Calculated properties

Formula & Case & Functional & Hafnium–nitrogen separation along the bond to the leaving group [Å] & abs(ν_imag) [1/cm] \\
\hline
second transition state in the aqueous cleavage of the Hf-N bond of HfF3-NHHf(OH)3 (a cluster model of the oxidised surface of a nitride of Hf) by H2O2 (keeping its O-O bond) & 3 further explicit waters, etchant at 1 mol/L, a path on which the metal first binds the new group; at this point: H transfer & B3LYP-D4/C-PCM & 2.304 & 246 \\